Simulation summary

[r2SCAN+rVV10] Ba6SeS3Br2 (C2/m): cell volume per atom = 33.8 Å^3/atom
[r²SCAN] Ba3ScNb2O9 (P-3m1): ε″ (interband, 0.5 eV) = 0.41, ε″ (interband, 0.75 eV) = 0.10, ε″ (interband, 1 eV) = 0.05, ε″ (interband, 1.25 eV) = 0.37, ε″ (interband, 1.5 eV) = 0.67, ε″ (interband, 2 eV) = 0.14
[HSE06] AmS3 (P21/m): calculated band gap E_g = 0.00 eV
[r2SCAN shifted to the HSE06 gap] triclinic SrB4O6F2 (P-1): n(589 nm) nearly ⊥ ab = 1.45, index of refraction at 9° to the a-axis for a wavelength of 589 nm = 1.52, index of refraction at 589 nm along a principal axis tilted 37° from b = 1.53
[HSE06] Pr2Cu2O5 (Pbam) (remark: 4f moments left out): largest unsigned sphere-projected magnetic moment among copper sites = 0.68 μB
[r²SCAN] Sc6AsP2Te3 (C2/m): ε″ (interband, 0.5 eV) = 3.4, ε″ (interband, 0.75 eV) = 3.8, ε″ (interband, 1 eV) = 2.3, ε″ (interband, 1.25 eV) = 4.0, ε″ (interband, 1.5 eV) = 7.9, ε″ (interband, 2 eV) = 9.0
[r²SCAN] orthorhombic MnPd4Au (Cmmm): stiffness coefficient c44 = 80.1 GPa, stiffness coefficient c55 = 80.6 GPa, stiffness coefficient c66 = 81.7 GPa
[r²SCAN] monoclinic WCrSi4 (C2/m): stiffness coefficient c44 = 207 GPa, stiffness coefficient c55 = 203 GPa, stiffness coefficient c66 = 219 GPa, stiffness coefficient c15 = 2.8 GPa, stiffness coefficient c25 = -8.6 GPa, stiffness coefficient c35 = 43.8 GPa
[r²SCAN] orthorhombic Hf3Rh4Cu (Pmmm): Hf 5d PDOS at E_F (states/eV/Hf atom) = 0.26, Rh 4d PDOS at E_F (states/eV/Rh atom) = 0.21, Cu 3d PDOS at E_F (states/eV/Cu atom) = 0.044
[r²SCAN] orthorhombic Sc3RhO (Cmcm): worst-axis ρ_0λ = 33.5 ×10⁻¹⁶ Ω m²
[r²SCAN] tetragonal BaAuGa2Sn (I4mm): bare plasma frequency ω_pl = 4.76 eV, root mean square (RMS) electron velocity on the Fermi surface = 7.39 ×10⁵ m/s, ρλ = 17.2 ×10⁻¹⁶ Ω m², ħω_p,min = 3.51 eV, Drude plasma energy (maximum over directions) = 5.27 eV, resistivity–mean free path product along the best axis = 14.0 ×10⁻¹⁶ Ω m²
[r²SCAN] monoclinic BaSc2Ge3O10 (P2_1/m): mean Ba Bader volume = 24.6 Å^3, mean Sc Bader volume = 8.9 Å^3, mean Ge Bader volume = 7.6 Å^3, mean O Bader volume = 14.7 Å^3
[HSE06] monoclinic C7H13N3O5 (P2_1): calculated minimum direct band gap = 5.49 eV, calculated band gap in the presence of spin-orbit coupling = 5.48 eV
[r2SCAN+U] tetragonal ErCrO4 (I4_1/a): mean Er Bader volume = 12.1 Å^3, mean Cr Bader volume = 7.1 Å^3, mean O Bader volume = 12.3 Å^3
[r²SCAN] parkerite (Ni3Bi2S2): worst-axis ρ_0λ = 32.4 ×10⁻¹⁶ Ω m²
[r²SCAN] rhombohedral Hf2Mn3Al (R-3m): average Hf Bader charge = 1.08 e, average Mn Bader charge = -0.78 e, average Al Bader charge = 0.16 e
[r²SCAN] orthorhombic TiNi2Cu (Pmmn) (remark: metallic, and in good metals electrons carry most of the heat): electronic contribution to the thermal conductivity at 300 K (Wiedemann–Franz law) = 52 W m-1 K-1, B/G = 2.71, longitudinal speed of sound = 5.99 km s⁻¹, sound velocity v_T (shear mode) = 2.98 km s⁻¹, average speed of sound = 3.34 km s⁻¹, Debye temperature = 437 K, theoretical minimum κ_L = 1.3 W m-1 K-1
[r2SCAN+U] Ca2Fe3O8 (P-1): mean Ca Bader volume = 12.2 Å^3, mean Fe Bader volume = 7.2 Å^3, mean O Bader volume = 13.9 Å^3
[r²SCAN] trigonal Hf8In2C3N3 (P-3m1): ε″ (interband, 3 eV) = 12, ε″ (interband, 5 eV) = 7.2
[r²SCAN] tetragonal NiPtZnAl (P4mm): absorption cross section per unit volume of a small sphere in water from 400 to 700 nm = 22 μm²/μm³, absorption cross section per unit volume of a small sphere in water from 700 to 1350 nm = 6.1 μm²/μm³
[r²SCAN] orthorhombic Nb2Co5Ir (Amm2): calculated band gap E_g = 0.00 eV
[HSE06] orthorhombic C4H3BF2LiNO4 (Pnma): calculated minimum direct band gap = 5.77 eV, calculated band gap in the presence of spin-orbit coupling = 5.69 eV
[r²SCAN] Mg2Ir2Si (C2/c): calculated band gap E_g = 0.00 eV
[r2SCAN+rVV10] rhombohedral Ba8IrPt3 (R-3m): Re(ε) at 633 nm = 2.0, imaginary part of the relative permittivity at 633 nm = 6.7
[r²SCAN] cubic Tl3(SeO4)F (P-43m): energy separation between the two highest valence bands = 0.00 eV
[r²SCAN] monoclinic Y6GaSe5 (C2/m): unscreened free-electron (Drude) plasma energy = 4.23 eV, smallest principal Drude plasma energy ħω_p = 4.11 eV, first (lowest) plasmon energy = 16.42 eV, solar absorptance α_s (opaque) = 56 %, visible light transmittance of a 10 nm film = 54 %, spectral width of the indefinite-permittivity range = 0.00 eV
[r2SCAN+rVV10] monoclinic TlLuGeTe3 (P2_1/m): EFG tensor eigenvalue V_zz for Tl = 7.71 ×10²¹ V/m², EFG asymmetry parameter η at the Tl site = 0.63, EFG tensor eigenvalue V_zz for Lu = -3.06 ×10²¹ V/m², EFG asymmetry parameter η at the Lu site = 0.35, absolute value of eQV_zz/h at the lutetium nucleus = 258 MHz, highest-frequency Lu NQR line = 54.6 MHz
[r²SCAN] orthorhombic Co5Ir (Cmmm): number of 3d electrons per cobalt atom in filled states = 7.7, occupied Co 3d band centre relative to E_F = -2.96 eV, number of 5d electrons per iridium atom in filled states = 8.1, occupied Ir 5d band centre relative to E_F = -3.56 eV
[r²SCAN] Ba2Pd4Ge3As (P-4m2): stiffness coefficient c11 = 134 GPa, stiffness coefficient c12 = 46.0 GPa, stiffness coefficient c13 = 65.1 GPa, stiffness coefficient c33 = 93.5 GPa, stiffness coefficient c44 = 35.1 GPa, stiffness coefficient c66 = 18.1 GPa
[r2SCAN + spin-orbit coupling] NaInThCl6 (P-31c): SOC-induced valence-band spin splitting = 0.00 meV, α (VB spin splitting) = 0.00 eV Å, conduction band spin-splitting energy = 0.00 meV, spin-splitting parameter α of the conduction band = 0.00 eV Å
[r2SCAN+rVV10] monoclinic AuSn4Te2Se (P2/m): calculated band gap in the presence of spin-orbit coupling = 0.00 eV
[r²SCAN] hexagonal MnNi6Sn (P-6m2): electronic density of states N(E_F) with SO coupling = 0.87 per eV per atom